Formula & Space group & System & expt. & Functional & Remark & Result \\
\hline
SrAuSi & I-4m2, #119 & - & - & PET-MAD-S 1.6 (machine-learned potential) & - & elastic constant C44 28.90 GPa; Poisson's ratio (Hill average) 0.294; longitudinal speed of sound in a polycrystal 3.778 km/s; transverse speed of sound in a polycrystal 2.039 km/s; elastic Debye temperature 233.1 K \\
V$_2$MoRh & Fm-3m, #225 & - & - & HSE06 & - & formation energy -0.28 eV per atom \\
ZrSiC$_2$ & P3m1, #156 & (0001) plane strained biaxially by -2.4% & - & PET-OMAD-S (machine-learned potential) & - & energy relative to the unstrained cell 12.67 meV/atom; mean in-plane stress, positive in tension -6.536 GPa \\
LaCdAsO & P4/nmm, #129 & - & - & r²SCAN & - & formation energy -2.02 eV per atom \\
Ta$_2$CoIr$_3$ & R-3m, #166 & - & - & SevenNet-0 (machine-learned potential) & - & elastic constant C44 56.63 GPa; Poisson's ratio (Hill average) 0.400; longitudinal speed of sound in a polycrystal 4.443 km/s; transverse speed of sound in a polycrystal 1.818 km/s; elastic Debye temperature 248.4 K \\
In$_5$Ga$_2$As$_3$P$_4$ & R3m, #160 & - & - & r²SCAN & - & lowest optical phonon at the zone centre (negative if imaginary) 29.69 cm⁻¹; mean lattice thermal conductivity at 300 K 19.03 W/(m K); lattice thermal conductivity across the c axis at 300 K 20.79 W/(m K); mean lattice thermal conductivity at 300 K with a single isotope of each element 19.15 W/(m K) \\
Pb$_2$Fe$_2$OS$_2$F$_2$ & I4/mmm, #139 & at the lattice parameters of Ba$_2$Fe$_2$OS$_2$F$_2$ & - & GGA-PBEsol & without LO-TO splitting & highest zone-center phonon frequency 448 cm⁻¹ \\
RuRh2Al3 & P4/mmm & - & - & MS-PBEl & - & formation energy -1.06 eV per atom \\
ordered Mg$_2$In$_{0.5}$Ga$_{0.5}$SbN$_4$ & Pm, #6 & - & - & GGA-PBEsol & - & volume 13.4 Å³ per atom \\
ordered CuInS$_{0.5}$TeSe$_{0.5}$ & P1, #1 & - & - & SCAN & doubtful: it includes the strain energy of another functional's geometry & energy of mixing from Cu2In2SSe3 and Cu2In2STe3 in the C2 structure 3.437 meV/atom \\
TiCu2 & P6/mmm & - & - & SOGGA11 & - & volume 14.3 Å³ per atom \\
ZnSeF & C2, #5 & - & - & HSE06 & - & lattice constant a 8.495 Å; lattice constant b 6.557 Å; lattice constant c 6.085 Å; density 3.961 g/cm³; mean distance to the nearest neighbour 2.082 Å; β of the conventional cell 126.1 ° \\
alpha′-Ag$_3$In & Pm-3m, #221 & - & - & r²SCAN & - & resistivity at 300 K 5.8 μΩ cm \\
ZrTa$_2$Ge$_2$Si$_4$ & C222, #21 & - & - & GGA-PBEsol & - & formation energy -0.54 eV per atom \\
ordered Ga$_{0.5}$Al$_{0.5}$As & P3m1, #156 & (0001) plane strained biaxially by +0.5% & - & GGA-PBEsol & - & calculated smallest direct gap 0.639 eV \\
TaSi & Pnma, #62 & ε = +1% along [001], all other strain components zero & - & SevenNet-0 (machine-learned potential) & - & lowest optical phonon at the zone centre (negative if imaginary) 40.45 cm⁻¹ \\
TaPdRhAl & I4/mmm, #139 & - & - & HSEsol & - & volume 14.3 Å³ per atom \\
YScSn$_2$ & Pm, #6 & - & - & HSE06 & - & density of states within about 0.4 eV of the Fermi level 0.458 states/eV per atom \\
ordered Cs$_{0.5}$Li$_{0.5}$I & P4/nmm, #129 & - & - & r²SCAN & - & lowest optical phonon at the zone centre (negative if imaginary) 21.98 cm⁻¹; mean electronic relative permittivity 3.029; long-wavelength refractive index (mean over directions) 1.740; birefringence (extraordinary less ordinary index) -0.035 \\
Al2In2PAs3 & C2/m & - & - & LDA (VWN) & - & density of states within about 0.2 eV of the Fermi level 0.432 states/eV per atom \\
tetranickel nitride & Pm-3m, #221 & (001) plane strained biaxially by -2.4% & - & r²SCAN & - & density of states within about 0.2 eV of the Fermi level 1.355 states/eV per atom; spin polarisation near the Fermi level -62.31 %; largest spin moment on one atom 0.771 μB; energy relative to the unstrained cell 17.17 meV/atom; mean in-plane stress, positive in tension -11.98 GPa \\
Rb$_2$ZnSnTe$_4$ & I-42m, #121 & - & - & HSE06 & - & calculated band gap 1.57 eV \\
FrAuSe & Cmcm & - & - & r²SCAN & - & hole mass (harmonic mean over directions) 0.342 m_e \\
Ce$_2$O$_2$S & P-3m1, #164 & - & density = 5990 kg/m³, a = 4.004, c = 6.872 Å (A-type rare earth oxide) & GGA-PBEsol & - & density 6.480 g/cm³; mean distance to the nearest neighbour 2.454 Å; lattice constant a 3.902 Å; lattice constant c 6.691 Å; mean distance from the Ce site to its 4 nearest neighbours 2.337 Å \\